Simulation summary

rev-vdW-DF2 run on HfTiSe₂Te₂ (Pm), 2D sheet, 2 layers finished: energy of cleavage = 0.36 J m⁻²
PET-MAD-S 1.6+D3(BJ) (machine-learned potential) run on BiSb₃Se₂Te₄ (Cm), 2D sheet, 1 layer finished: energy of cleavage = 0.35 J m⁻²
rev-vdW-DF2 run on CdPSe3 (R-3), sheet, 2 layers finished: energy of cleavage = 0.28 J m⁻²
MACE-MPA-0+D3(BJ) (machine-learned potential) run on WMoSe₄ (Pmmn), 2D sheet, 2 layers finished: energy of cleavage = 0.50 J m⁻²
SevenNet-l3i5+D3(BJ) (machine-learned potential) run on Sn5ZnO6 (Pm), sheet, 1 layer finished: energy of cleavage = 0.40 J m⁻²
optB88-vdW run on 3R-NbS2 (R3m), sheet, 1 layer finished: energy of cleavage = 0.54 J m⁻²
PBE+D3(BJ) run on HfPtS₄ (P2/m), 2D sheet, 1 layer (remark: doubtful: the cell's symmetry or starting geometry may have kept it from a lower structure) finished: energy of cleavage = 0.45 J m⁻²
rev-vdW-DF2 run on I-Cu2WS4 (I-42m), sheet, 1 layer finished: energy of cleavage = 0.31 J m⁻²
rev-vdW-DF2 run on WS₃ (P4/ncc), 2D sheet, 3 layers finished: energy of cleavage = 0.32 J m⁻²
rev-vdW-DF2 run on 2H-WS₂, 2D sheet, 1 layer finished: energy of cleavage = 0.38 J m⁻²
PBE+D3(BJ) run on Ga₂TeSe (P3̄m1), 2D sheet, 1 layer finished: energy of cleavage = 0.30 J m⁻²
PET-OMat-S+D3(BJ) (machine-learned potential) run on CdSnS₂ (R3m), 2D sheet, 1 layer finished: energy of cleavage = 0.32 J m⁻²
rev-vdW-DF2 run on NiPtO₄ (P2/m), 2D sheet, 2 layers finished: energy of cleavage = 0.34 J m⁻²
MACE-MPA-0+D3(BJ) (machine-learned potential) run on TeCrO₆ (Pm), 2D sheet, 1 layer finished: energy of cleavage = 0.19 J m⁻²
PBE+D3(BJ) run on 2H-SnS₂ (P3̄m1), 2D sheet, 4 layers finished: energy of cleavage = 0.33 J m⁻²
PBE+D3(BJ) run on Be₂PI (R3m), 2D sheet, 1 layer finished: energy of cleavage = 0.41 J m⁻²